RhGe4 (P3121), (10-10) surface, 3.6 Å film; HSE06 (remark: doubtful: it includes the strain energy of another functional's geometry); surface energy: 1.0 J m⁻²
CeCoC2 (Cc), (010)-oriented surface, 7.8 Å film; HSE06 (remark: doubtful: it includes the strain energy of another functional's geometry); surface energy: 1.5 J m⁻²
K2MnH6 (Fm-3m), (110)-oriented surface, 5.7 Å film; r²SCAN+rVV10; surface energy: 0.3 J m⁻²
LaAg2Zn (R-3m), (10-10)-oriented surface, 7.9 Å film; GGA-PBEsol; surface energy: 0.9 J m⁻²
RbCaCl3 (R3c), (11-20)-oriented surface, 15.1 Å film; HSE06; surface energy: 0.2 J m⁻²
MgCdZn2O4 (I-4m2), (100)-oriented surface, 8.8 Å film; r²SCAN+D3(BJ) (remark: doubtful: it includes the strain energy of another functional's geometry); surface energy: 1.0 J m⁻²
Cd5ZnSe6 (P31m), (10-10)-oriented surface, 12.8 Å film; PET-MAD-S 1.6 (machine-learned potential); surface energy: 0.3 J m⁻²
SrPdP (P63/mmc), (11-20)-oriented surface, 6.1 Å film; r²SCAN+SOC (remark: doubtful: it includes the strain energy of another functional's geometry); surface energy: 1.1 J m⁻²
SrAu6Ge (R-3m), (11-20)-oriented surface, 10.3 Å film; r²SCAN; surface energy: 0.8 J m⁻²
Sc3S2 (R-3c), (0001)-oriented surface, 8.8 Å film; r²SCAN; surface energy: 1.3 J m⁻²
MgCo3Al2 (P4/mmm), (110)-oriented surface, 8.1 Å film; LDA (remark: doubtful: it includes the strain energy of another functional's geometry); surface energy: 2.5 J m⁻²
BeZnSn2As4 (I-42m), (100)-oriented surface, 8.7 Å film; r²SCAN; surface energy: 1.0 J m⁻²
NbAu2 (I4/mmm), (001)-oriented surface, 6.0 Å film; rVV10+SOC; surface energy: 1.3 J m⁻²
Ca2AgIn (Pmma), (100)-oriented surface, 10.5 Å film; GGA-PBEsol; surface energy: 0.7 J m⁻²
BaCuGe3 (I4mm), (100)-oriented surface, 4.5 Å film; GGA-PBEsol; surface energy: 0.7 J m⁻²
Nb3IrPt2 (P4/mmm), (110)-oriented surface, 6.0 Å film; GGA-PBEsol; surface energy: 2.8 J m⁻²
Fe3RhCo2 (P4/mmm), (110)-oriented surface, 6.0 Å film; HISS (remark: doubtful: it includes the strain energy of another functional's geometry); surface energy: 2.4 J m⁻²
FeCo5 (P-62m), (10-10)-oriented surface, 11.1 Å film; GGA-PBEsol; surface energy: 2.9 J m⁻²
SrCaAg (C2/m), (110) surface, 12.1 Å film; PET-OMat-S (machine-learned potential); surface energy: 0.5 J m⁻²
Ti4CSb2 (I4/mmm), (001)-oriented surface, 21.0 Å film; MS-PBEl (remark: doubtful: it includes the strain energy of another functional's geometry); surface energy: 0.7 J m⁻²
Nb5Ru (P4/mmm), (110)-oriented surface, 9.1 Å film; HISS (remark: doubtful: it includes the strain energy of another functional's geometry); surface energy: 2.7 J m⁻²
NbCuAl (I4mm), (110) surface, 12.2 Å film; r²SCAN+SOC; surface energy: 2.0 J m⁻²
MgAg2Cu (Fm-3m), (110)-oriented surface, 6.7 Å film; GGA-PBEsol; surface energy: 1.1 J m⁻²
BaYNO (Pca21), (100)-oriented surface, 7.1 Å film; mBEEF (remark: doubtful: it includes the strain energy of another functional's geometry); surface energy: 0.8 J m⁻²